First-principles data

formula; symmetry; case; theory; result
HgPbTe₂; P4/mmm, #123; -; PBE+D3(BJ); "N(E) within ~0.2 eV of EF 0.355 states/eV per atom; ⟨vF⟩ 5.798 10⁵ m/s"
SnBiSbSe₄; R3m, #160; -; PBEsol; volume 25.9 Å3/atom
NaS; Pm3̄m, #221; at 6 GPa; SCAN; "N(E) within ~0.2 eV of EF 0.744 states/eV per atom; ⟨vF⟩ 5.914 10⁵ m/s"
2H-TaSe2; P63/mmc; -; r²SCAN+D3(BJ); heat of formation -0.92 eV atom⁻¹